DFT results

crystal  functional  μ [D]
gaseous Ru(CH3)Cp  ωB97X-D3(BJ)  1.45